Simulation summary

When the reaction SiH3* → SiH2* + H* (decomposition of an adsorbed fragment; the group's H moves to a surface P atom that is three or more bonds from its site, and its Si atom bonds to a surface In atom that is two bonds from its site) at two bonded surface atoms (In-SiH3 and P-H) on otherwise unpassivated InP(110) surface (surface supercell of 1.47 nm²) is calculated with r2SCAN+rVV10, the d(H–P) at the TS (bond formed) is 1.70 angstrom, the d(Si–In) at the TS (bond formed) is 3.12 angstrom, the R(Si-H) in the transition-state geometry, bond broken is 1.85 angstrom and the lower bound on the imaginary frequency of the transition state is 798 cm^-1. When the clean p(2×2)-reconstructed Si(100) surface with asymmetric (buckled) dimers after uptake of 6.8 HBr/nm² (cell area 1.18 nm²) is calculated with r2SCAN+rVV10 (remark: a rebuilt layer, which a real surface needn't reach; from a provisional projection), the average Br–Si ICOHP of added Br bonded to 1 Si is -6.38 eV and the avg. Br-Si bond order from ICOBI, added Br on 1 Si is 0.91. We ran DFT-PBEsol on Mo substituting for Al at the Σ5 (310)[001] symmetric tilt grain boundary in L12 Al3Sc (number of solute atoms per unit GB area = 0.95 nm⁻²) (remark: not checked against measurements) and found that its E_seg (best site, relative to the matching site in bulk Al3Sc, negative if bound) is -1.48 eV. When a missing O atom with added N near the SiO2/Si(001) interface (model 3) (distance from interface 1 into the amorphous SiO2: 1.8 Å) is calculated with HISS (remark: one site in one model; includes a wider rearrangement of the stack; the defect moves or rebonds away from this site; its depth differs with its charge; the same calculation in HSE06 missed its lab check), the +1/0 CTL with respect to the VBM of Si is 0.62 eV. When an O atom (neighbours Zn at 1.92 Å (which has 4 O), Zn at 1.95 Å (4 O), Zn at 1.96 Å (4 O), Zn at 2.01 Å (4 O)) in amorphous ternary oxide containing indium and zinc in a mole ratio of 1 to 2 (melt-quench model no. 2, without defects, 1 eV smearing, energy calibration from the experimental ZnO peak position) is calculated with r2SCAN with half a core hole (remark: such values missed their lab check; a learned potential made the glass), the photon energy at which the O K-edge absorption cross section first reaches 0.25 Mb is 532.09 eV, the spectral centroid E_c of the oxygen K-edge absorption in the range 528 to 548 eV is 538.99 eV, the photon energy of the 1st of 4 absorption maxima at the oxygen K edge is 535.0 eV, the O K-edge photoabsorption peak location (no. 2 of 4) is 537.3 eV, the photon energy at the 3rd of 4 O K-edge absorption maxima is 541.8 eV and the location of the 4th of 4 maxima in the O K-edge absorption cross-section is 546.1 eV. When As on N's site next to Be on Ga's site in wurtzite GaN [P63mc] (charge 0, Cs symmetry, local vibrational mode: the highest of 2, in a phonon gap) is calculated with DFT (r2SCAN), the kinetic energy distribution (KED) fraction for the Be atom in the defect is 0.27, the KE(N)/KE(mode) for N at 1.73 Å from defect Be (maximum over 3 such atoms) is 0.26, the mode kinetic energy fraction on N at 1.73 Å from the defect Be atom (2nd highest value among 3 such neighbors) is 0.19, the fractional contribution to the mode's kinetic energy from the 3rd largest contributor of 3 nitrogen atoms 1.73 Å from the defect's beryllium is 0.02 and the inclination to the c axis of the motion of the beryllium atom in the defect is 79 degrees. When an ordered monolayer of the thiol C11H25NS (R-SH → RS* + ½ H2, R = 11-aminoundecyl) on bare Al(111) (3.63 molecules per nm², 1 per cell) is calculated with rev-vdW-DF2 (remark: not checked against measurements), the work function of the bare surface is 4.27 eV. We ran hybrid DFT (HSE06) on Y on La's site next to interstitial H in hexagonal La2O3 [P-3m1] (charge 0, spin 1/2, about Cs symmetry, nucleus: La with 7 O at 2.36 to 2.76 Å, 4.81 Å from the atom with the most spin, mean of 2 alike) (remark: this charge is never the stable one) and found that its Voronoi spin population of the atom is 0.004 electrons, its p-projected spin magnetization within the atom's PAW sphere is 0.001 electrons, its integrated d spin density inside the atomic PAW sphere is 0.001 electrons and its f-electron spin density integrated over the atomic PAW sphere is 0.001 electrons. We ran LAK on r2SCAN geometries on a Zn atom (bonded to 4 O; 3.47 Å from the defect) at interstitial H (charge -1; as H on metal; nearest metals In at 1.9 Å, Ga at 1.9 Å, Zn at 2.0 Å, Ga at 3.1 Å and Ga at 3.3 Å) in amorphous In-Ga-Zn-O (In:Ga:Zn = 1:3:2) (remark: such values missed their lab check; a learned potential made the glass; usually not the lowest form at this charge) and found that its nuclear quadrupole coupling constant C_Q of ⁶⁷Zn is -17.8 MHz. We ran DFT-PBEsol on a 6-atom In cluster on the bare TaC(100) surface (unreacted with the surface) (remark: the same calculation in r2SCAN+rVV10 missed its lab check; a larger cell may hold a lower, longer shape) and found that its relative energy of the upright or heaped isomer with respect to the flat-lying isomer is 0.31 eV. When As_O in monoclinic zirconium dioxide [P21/c] (O site, CN = 4 (Zr), d_avg = 2.21 Å, M = 0 μB (q = +3), 1 μB (q = +2), metastable at q = +2) is calculated with DD-r2SCAN + one-dimensional multiphonon theory with HSE06 coupling (remark: it has rearranged away from the named sites; one charge is never the lowest (negative U); from an extrapolated curve; near or past the s-wave limit, so it only shows fast capture; such values missed their lab check badly, and real capture can be far faster), the direct multiphonon electron capture cross-section at 300 K, charge state +3 is 3.4e-13 cm². We ran dielectric-dependent range-separated hybrid r2SCAN on Pb_W in free-standing monolayer 2H-WSe2 (remark: such values missed their lab check) and found that its ε(1+/0) − E_v is 0.52 eV, its E_c − ε(1+/0) is 2.06 eV, its vacuum-referenced (+1/0) charge transition level is -5.25 eV, its ε(0/1-) − E_v is 1.35 eV, its E_c − ε(0/1-) is 1.23 eV and its vacuum-referenced (0/-1) charge transition level is -4.42 eV. We ran optB88-vdW//rev-vdW-DF2 on adsorbed CHCF on Ir(100) (remark: the same calculation in rev-vdW-DF2 missed its lab check on binding energies) and found that its ΔG_ads (harmonic approximation, 200 °C, 10 Pa) is -2.98 eV, its ΔG_ads (harmonic approximation, 300 °C, 10 Pa) is -2.71 eV and its ΔG_ads (harmonic approximation, 400 °C, 10 Pa) is -2.44 eV. When Sc in place of Zr at the 180° domain wall on (010) in polar orthorhombic (Pca21) ZrO2 (with the tetragonal pattern reversed and the polar layers in register, which is locally Pbca, charge -1, defect at (0, 0, 0) of the non-polar parent's cell, one defect per 54 Å² of wall, wall moving with oxygen crossing the cation plane) is calculated with HSE06 on r2SCAN+rVV10 geometries (remark: not checked against measurements; uncorrected for its images' field, which can attract the wall), the energy barrier for the domain wall to step through the defect in the easier direction is 0.819 eV, the domain-wall step barrier through the defect, harder direction is 0.825 eV, the E_a for domain-wall motion past the defect (overall, easy direction) is 0.819 eV and the highest overall energy barrier for domain-wall motion past the defect in the harder direction is 0.825 eV. When a vanadium-for-Si substitution paired with a B-for-C substitution in 4H-silicon carbide (4H polytype, charge -1, spin 1/2, on the quasi-cubic site of C and the quasi-cubic site of Si, about Cs symmetry, nucleus: B with 3 Si at 1.92 to 1.93 Å and 1 V at 2.00 Å, part of the defect, 2.0 Å from the atom with the most spin) is calculated with hybrid DFT (HSE06) (remark: a mean over unlike nuclei or directions; sensitive to the k-mesh), the boron-11 quadrupole coupling constant (QCC) is 0.15 MHz, the Voronoi spin population of the atom is -0.039 electrons, the N_s↑ − N_s↓ in the atom's PAW sphere is -0.006 electrons and the p-projected spin magnetization within the atom's PAW sphere is -0.030 electrons. When I migration by the interstitial mechanism in Pt [Fm-3m] (on the way I takes a site of Pt and pushes that atom out, under 1 bar each of HI and H2, as if the solution stayed dilute and no compound formed) is calculated with r2SCAN + harmonic transition-state theory (remark: not checked against measurements; run without spin, though r2SCAN would give the crystal moments; the small cell strains the interstitial, raising its energy; the small cell strains the saddle, raising its energy; one saddle of the network is mostly a move of host atoms, with an assumed prefactor), the common logarithm of the permeability coefficient in atoms per metre per second at 100 °C is -91.1, the common logarithm of the permeability coefficient in atoms per metre per second at 400 °C is -42.5 and the common logarithm of the permeability coefficient in atoms per metre per second at 800 °C is -20.0.